Computed values

orthorhombic YThOsGa (Amm2) was studied in DFT-r2SCAN, where its bare intraband plasma frequency ħω_p equals 3.69 eV, its lowest principal unscreened plasma frequency equals 2.78 eV, its position of the lowest plasmon resonance equals 14.41 eV, its localized surface plasmon resonance quality factor −ε_1/ε_2 at 633 nm equals 0.03, its percentage of solar radiation absorbed by an opaque slab equals 40 % and its luminous transmittance T_lum for a 10 nm thin film equals 21 %.
Within DFT-r2SCAN, orthorhombic MgPdAu6 (Fmmm) is found to have a bare intraband plasma frequency ħω_p of 7.20 eV, a lowest principal unscreened plasma frequency of 6.71 eV, a localized surface plasmon resonance quality factor −ε_1/ε_2 at 633 nm of 0.92, a percentage of solar radiation absorbed by an opaque slab of 27 %, a luminous transmittance T_lum for a 10 nm thin film of 41 % and a hyperbolic spectral bandwidth Δ(ħω) of 0.00 eV.
inverse Heusler Fe2CoGa was studied in DFT-r2SCAN, where its bare intraband plasma frequency ħω_p equals 6.45 eV, its position of the lowest plasmon resonance equals 16.11 eV, its localized surface plasmon resonance quality factor −ε_1/ε_2 at 633 nm equals 0.13, its percentage of solar radiation absorbed by an opaque slab equals 37 %, its luminous transmittance T_lum for a 10 nm thin film equals 21 % and its absorptive part ε_2 of the interband dielectric function averaged from 800 to 2500 nm equals 12.
beta-DyAl3 was studied in DFT-r2SCAN, where its bare intraband plasma frequency ħω_p equals 3.96 eV, its lowest principal unscreened plasma frequency equals 3.85 eV, its position of the lowest plasmon resonance equals 15.06 eV, its percentage of solar radiation absorbed by an opaque slab equals 38 %, its luminous transmittance T_lum for a 10 nm thin film equals 15 % and its hyperbolic spectral bandwidth Δ(ħω) equals 0.00 eV.
monoclinic BaMg11Al (C2/m) was studied in DFT-r2SCAN, where its bare intraband plasma frequency ħω_p equals 4.07 eV, its lowest principal unscreened plasma frequency equals 3.42 eV, its position of the lowest plasmon resonance equals 10.49 eV, its localized surface plasmon resonance quality factor −ε_1/ε_2 at 633 nm equals 1.4, its percentage of solar radiation absorbed by an opaque slab equals 20 % and its luminous transmittance T_lum for a 10 nm thin film equals 21 %.
hexagonal YCo6Sn6 (P6/mmm) was studied in DFT-r2SCAN, where its bare intraband plasma frequency ħω_p equals 2.38 eV, its lowest principal unscreened plasma frequency equals 2.29 eV, its position of the lowest plasmon resonance equals 15.56 eV, its percentage of solar radiation absorbed by an opaque slab equals 48 %, its luminous transmittance T_lum for a 10 nm thin film equals 22 % and its hyperbolic spectral bandwidth Δ(ħω) equals 0.00 eV.
Within DFT-r2SCAN, monoclinic Cu2CoSe4 (C2/m) is found to have a bare intraband plasma frequency ħω_p of 3.61 eV, a lowest principal unscreened plasma frequency of 2.94 eV, a position of the lowest plasmon resonance of 20.59 eV, a localized surface plasmon resonance quality factor −ε_1/ε_2 at 633 nm of 0.40, a percentage of solar radiation absorbed by an opaque slab of 37 % and a luminous transmittance T_lum for a 10 nm thin film of 25 %.
cubic VFe2Zn (Fm-3m) was studied in DFT-r2SCAN, where its bare intraband plasma frequency ħω_p equals 4.02 eV, its position of the lowest plasmon resonance equals 15.75 eV, its percentage of solar radiation absorbed by an opaque slab equals 43 %, its luminous transmittance T_lum for a 10 nm thin film equals 17 % and its absorptive part ε_2 of the interband dielectric function averaged from 800 to 2500 nm equals 33.
Within DFT-r2SCAN, rhombohedral SrCa2MgAu4 (R-3m) is found to have a bare intraband plasma frequency ħω_p of 4.27 eV, a lowest principal unscreened plasma frequency of 3.96 eV, a position of the lowest plasmon resonance of 11.19 eV, a localized surface plasmon resonance quality factor −ε_1/ε_2 at 633 nm of 0.82, a percentage of solar radiation absorbed by an opaque slab of 32 % and a luminous transmittance T_lum for a 10 nm thin film of 41 %.
hexagonal YCu6Ga4 (P-6m2) was studied in DFT-r2SCAN, where its bare intraband plasma frequency ħω_p equals 5.58 eV, its lowest principal unscreened plasma frequency equals 5.19 eV, its position of the lowest plasmon resonance equals 14.42 eV, its localized surface plasmon resonance quality factor −ε_1/ε_2 at 633 nm equals 0.54, its percentage of solar radiation absorbed by an opaque slab equals 32 % and its luminous transmittance T_lum for a 10 nm thin film equals 27 %.
cubic MgRhCu2 (F-43m) was studied in DFT-r2SCAN, where its bare intraband plasma frequency ħω_p equals 5.30 eV, its position of the lowest plasmon resonance equals 13.52 eV, its localized surface plasmon resonance quality factor −ε_1/ε_2 at 633 nm equals 0.47, its percentage of solar radiation absorbed by an opaque slab equals 37 %, its luminous transmittance T_lum for a 10 nm thin film equals 29 % and its absorptive part ε_2 of the interband dielectric function averaged from 800 to 2500 nm equals 31.
Within r²SCAN+rVV10, cubic LaPt4Bi12 (Im-3) is found to have a bare intraband plasma frequency ħω_p of 3.30 eV, a position of the lowest plasmon resonance of 13.45 eV, a localized surface plasmon resonance quality factor −ε_1/ε_2 at 633 nm of 0.26, a percentage of solar radiation absorbed by an opaque slab of 35 %, a luminous transmittance T_lum for a 10 nm thin film of 20 % and an absorptive part ε_2 of the interband dielectric function averaged from 800 to 2500 nm of 50.